First-principles data

ordered TiGe0.5Si1.5 [#5] | SG4 (remark: doubtful: it includes the strain energy of another functional's geometry) | formation energy from the elements: -0.69 eV per atom
MgRuRhSi [#216] | PBEsol | formation energy from the elements: -0.61 eV per atom
TlMgZnBO3Br2 [#146] | r2SCAN | formation energy from the elements: -2.00 eV per atom
Na2AgRhCl6 [R3] | PET-OMat-S+D3(BJ) (machine-learned potential) (remark: doubtful: it relaxed to a cell whose proportions differ from the given one's by over 8%) | formation energy from the elements: -1.29 eV per atom
Y4ZnGe3 [#123] | mBEEF (remark: doubtful: it includes the strain energy of another functional's geometry) | formation energy from the elements: -0.59 eV per atom
Ta2Co2Ir3Rh [#69] | LDA (remark: doubtful: it includes the strain energy of another functional's geometry) | formation energy from the elements: -0.55 eV per atom
CdNb2O6 [#12] | MS2 (remark: doubtful: it includes the strain energy of another functional's geometry) | formation energy from the elements: -2.40 eV per atom
FeB-type ZrGe | PBEsol | formation energy from the elements: -0.91 eV per atom